Computed values

The point defect Pb<sub>Sc</sub> (site 1 of 3) in ScInN<sub>2</sub> [P3m1] (substituted fraction x = 1/9) was studied in r²SCAN, where its lattice parameter along the a axis equals 3.576 angstrom, its c equals 16.53 angstrom, its average nearest-neighbor distance at the 4-coordinate dopant site equals 2.322 angstrom and its relative change in volume per atom equals 2.691 %.
Within r²SCAN, a neutral Sn-on-Te antisite (next to 2 Pb and 4 Sn) in SrPb2SnTe4 [P4/mmm] (32-atom cell) is found to have a calculated maximum gap around the Fermi energy of 0.504 eV and a calculated E<sub>gap</sub> (HOMO-LUMO) of 0.000 eV.
P substituting for Te in tetragonal InTe [I4/mcm] (1 in 16) was studied in r²SCAN, where its lattice parameter along the a axis equals 8.472 angstrom, its c equals 7.189 angstrom, its average nearest-neighbor distance at the 2-coordinate dopant site equals 2.586 angstrom and its relative change in volume per atom equals -2.926 %.
The point defect P<sub>Se</sub> (site 4 of 4) in a sheet of Zr<sub>3</sub>TaSe<sub>8</sub> (6.25% P doping) was studied in PBEsol, where its density of states within about 0.4 eV of the Fermi energy equals 0.272 states/eV per atom.
Within PET-OMat-S (machine-learned potential), a neutral S vacancy (site 2 of 8) in VW2TaS8 [P3m1] (36-atom cell, from the pure elements) (remark: doubtful: it includes the strain energy of another functional's geometry) is found to have a defect formation enthalpy ΔH<sub>f</sub> of 1.4 eV.
The point defect Li<sub>Ag</sub> in Pd<sub>5</sub>Au<sub>2</sub>Ag [Pbam] (substituted fraction x = 1/4) was studied in HSE06, where its density of states within about 0.4 eV of the Fermi energy equals 0.560 states/eV per atom.
Within HSE06, Ce substituting for Sr in SrCu2O3 [Cmmm] (1 in 6) (remark: doubtful: it includes the strain energy of another functional's geometry) is found to have a ΔE<sub>sub</sub> of -2.6 eV.
Ta<sub>6</sub>Ru<sub>5</sub>Rh (100) [C2/m] (6.2-Å-thick slab) was studied in r²SCAN, where its work function equals 4.6 eV.
Within r2SCAN+rVV10, CaZn<sub>2</sub>GaAl (100) [Imm2] (8.1-Å-thick slab) (remark: doubtful: it includes the strain energy of another functional's geometry) is found to have a surface energy of 1.3 J/m^2.
Within r²SCAN, Mg<sub>6</sub>PtAg<sub>2</sub> (10-10) [P-3m1] (16.2-Å-thick slab) (remark: doubtful: the cells may differ in a second way, such as a distortion that only some of them made, so their differences needn't come from the stated change) is found to have a density of states within about 0.2 eV of the Fermi energy of 0.395 states/eV per atom.
MgZnGa (11-20) [P-6m2] (6.5-Å-thick slab) was studied in r2SCAN+D3(BJ), where its density of states within about 0.2 eV of the Fermi energy equals 0.326 states/eV per atom.
Within BEEF-vdW, Co<sub>2</sub>TlSe<sub>2</sub> (101) [I4/mmm] (10.9-Å-thick slab) (remark: doubtful: it includes the strain energy of another functional's geometry) is found to have a surface energy of 0.6 J/m^2.
A (100)-oriented film of TiPd<sub>2</sub>Sn (~8 Å thick ({110} of the parent tetragonal lattice), outermost Pd replaced by Rh) was studied in r²SCAN, where its density of states within about 0.2 eV of the Fermi energy equals 0.700 states/eV per atom, its electron spin polarization in an energy window around E<sub>F</sub> equals 25.02 % and its highest spin moment of any atom equals 0.970 Bohr magnetons.
Ir2Rh3 [P21/m] was studied in PBEsol (remark: without LO-TO splitting), where its highest-frequency Γ mode without LO–TO splitting equals 230 cm⁻¹.
The point defect Na<sub>i</sub><sup>0</sup> in β-NaN<sub>3</sub> (N-rich limit, 32-atom supercell) was studied in BEEF-vdW (remark: doubtful: it includes the strain energy of another functional's geometry), where its defect formation enthalpy ΔH<sub>f</sub> equals 2.4 eV.
Within HSE06, LaPdSn (001) [Pnma] (15.8-Å-thick slab) (remark: doubtful: it includes the strain energy of another functional's geometry) is found to have a surface energy of 1.2 J/m^2.
Within HSE06, AgAuPdSn [F-43m] is found to have a calculated band-gap energy of 0.0 eV.
Within LDA, the (0001) surface of Mg6In8Ga [R-3] (12.2 Å film) is found to have a work function of 4.1 eV.
Within r²SCAN, ScAg<sub>4</sub> [I4/m] is found to have a lattice parameter along the a axis of 6.607 angstrom and a c of 4.064 angstrom. Experimentally, it has a = 6.574, c = 4.069 Å (MoNi4 type (D1a), powder).
ZrNbNiP [P2<sub>1</sub>/m] was studied in r2SCAN+rVV10, where its density of states within about 0.4 eV of the Fermi energy equals 0.687 states/eV per atom.
AgCu (001) [Cmmm] (12.4-Å-thick slab) was studied in LDA (remark: doubtful: it includes the strain energy of another functional's geometry), where its surface energy equals 1.8 J/m^2.
HfTiTa<sub>2</sub>Pt<sub>2</sub>S<sub>12</sub> [P1] was studied in r2SCAN+D3(BJ), where its ρ equals 6.316 g/cc, its average nearest-neighbor distance ⟨d<sub>NN</sub>⟩ equals 2.404 angstrom, its lattice parameter along the a axis equals 6.767 angstrom, its b lattice parameter equals 6.970 angstrom, its c equals 8.889 angstrom and its average distance from Hf to its 6 nearest neighbors equals 2.531 angstrom.
Within r2SCAN+rVV10, BaCo<sub>2</sub>F<sub>6</sub> [P-31m] (remark: doubtful: it includes the strain energy of another functional's geometry) is found to have a ΔH<sub>f</sub> of -2.9 eV/atom.
Within MS-PBEl, a (10-10)-oriented film of La<sub>3</sub>In<sub>2</sub>Ge (thickness t ≈ 9 Å (ordered-cell indices), Ga substitution at the outermost In sites) is found to have a density of states within about 0.2 eV of the Fermi energy of 0.677 states/eV per atom.